Calculations on the reaction Ru(EtCp)* + H2 → RuH(EtCp)* + H* (with that H on an atom that held the fragment) on amorphous MoO3 with 4.1 OH per nm² (a model of molybdenum's native oxide), carrying the product of O-H* + Ru(EtCp)(NC4H4) → O-Ru(EtCp)* + pyrrole (A = 1.46 nm², P = 10 Pa) with transition-state theory on optB88-vdW//r2SCAN+rVV10 (remark: not checked against measurements; from a constrained structure, not a true saddle; one patch of a glass that a learned potential made; the precursor's own reaction is doubtful; the product can fall back, so it assumes a further step that takes 1 s; with estimated vibrations) yield a log₁₀ of the net reaction rate per surface site (s⁻¹) at 150 °C, side reactions ignored of -11.7, a log₁₀ of the net reaction rate per surface site (s⁻¹) at 250 °C, side reactions ignored of -11.4, a log₁₀ of the net reaction rate per surface site (s⁻¹) at 350 °C, side reactions ignored of -11.2 and a log₁₀ of the net reaction rate per surface site (s⁻¹) at 450 °C, side reactions ignored of -11.1.

With transition-state theory on rev-vdW-DF2//r2SCAN+rVV10, we obtain for the reaction [C6H5N]H* + NiCp2 → [C6H5N]Ni(C5H5)* + CpH (NiCp2 = bis(cyclopentadienyl)nickel) at a full inhibitor layer of aniline (bound by aniline → C6H6N* + ½ H2; 4.5 per nm²), less one molecule per cell, on bare TiN(100) (1.78 nm² cell, gas at 10 Pa) (remark: not checked against measurements; a spectator ligand has slipped on or left its metal; with estimated vibrations) a log₁₀ of the net reaction rate per surface site (s⁻¹) at 150 °C, side reactions ignored of -29.3, a log₁₀ of the net reaction rate per surface site (s⁻¹) at 250 °C, side reactions ignored of -23.7 and a log₁₀ of the net reaction rate per surface site (s⁻¹) at 350 °C, side reactions ignored of -19.8.